Simulation summary

α-cristobalite SiO2(101) with 4.9 single silanols per nm², reaction Ge-O-H* + AlMe3 → Ge-O-AlMe2* + CH4 (next cycle's ligand exchange; following O-H* + GeCl4 → O-GeCl3* + HCl and then O-GeCl3* + H2O → O-GeCl2(OH)* + HCl and then O-GeCl2(OH)* + H2O → O-GeCl(OH)2* + HCl and then O-GeCl(OH)2* + H2O → O-Ge(OH)3* + HCl; the grafted Ge is bonded to one O of the surface), 1.63 nm² cell by rev-vdW-DF2//r2SCAN+rVV10 (remark: not checked against measurements) => E(pre-reaction complex) − E(surface) − E(gas-phase reactant) -1.06 eV, E(separated products) − E(separated reactants) -1.89 eV, E_rxn at the preferred site among those considered (non-interacting reactants to non-interacting products) -2.46 eV, reaction energy ΔE from non-interacting reactants to adsorbed products, desorption not included -2.14 eV, volatile by-product desorption energy 0.25 eV